Calculated properties

hexagonal Al3BC3 (P63/mmc) by DFT-r2SCAN -> electric field gradient Vzz at B -4.25 ×10²¹ V/m², ηQ(B) 0.00, unsigned quadrupole coupling constant (QCC) of B 4.17 MHz, highest pure quadrupole resonance frequency of boron 2.08 MHz
rhombohedral Ca3Mg2Ag7 (R-3m) by DFT-r2SCAN -> volume-specific absorption cross-section σ_abs/V of a small sphere in H₂O (400–700 nm) 52 μm²/μm³, volume-specific absorption cross-section σ_abs/V of a small sphere in H₂O (700–1350 nm) 1.8 μm²/μm³
tetragonal V2WZn (P4/mmm) by DFT-r2SCAN -> V spin moment magnitude (with SOC) 0.92 μ_B
CaV4O9 (P4/n) by r2SCAN+U -> stiffness matrix element C11 213 GPa, stiffness matrix element C12 54.2 GPa, stiffness matrix element C13 33.2 GPa, stiffness matrix element C33 54.3 GPa, stiffness matrix element C44 39.1 GPa, stiffness matrix element C66 64.5 GPa
monoclinic La(SeO3)F (P21/c) by DFT-r2SCAN -> E_above_hull 22 meV atom⁻¹, cohesive energy 5.22 eV per atom, density ρ 5.12 g/cc
BaYb2Sb2 (P-3m1) by r2SCAN+rVV10 -> electric field gradient Vzz at Ba -1.03 ×10²¹ V/m², ηQ(Ba) 0.00, unsigned quadrupole coupling constant (QCC) of Ba 5.90 MHz, highest pure quadrupole resonance frequency of barium 2.95 MHz, electric field gradient Vzz at Sb 1.67 ×10²¹ V/m², ηQ(Sb) 0.00
Ti2Ir2PdCuAl2 (P-4m2) by DFT-r2SCAN -> unscreened free-carrier plasma energy ħω_p 3.68 eV, lowest of the three principal unscreened plasma energies 3.57 eV, ħω of the lowest plasmon 17.92 eV, solar-weighted absorptance of an optically thick sample 50 %, luminous transmittance T_lum for a 10 nm thin film 27 %, bandwidth of hyperbolic dispersion 0.00 eV
monoclinic Rb3NaV2Cl9 (C2/m) by r2SCAN+U+rVV10 -> site-averaged V spin moment (incl. induced contributions) 2.5 μ_B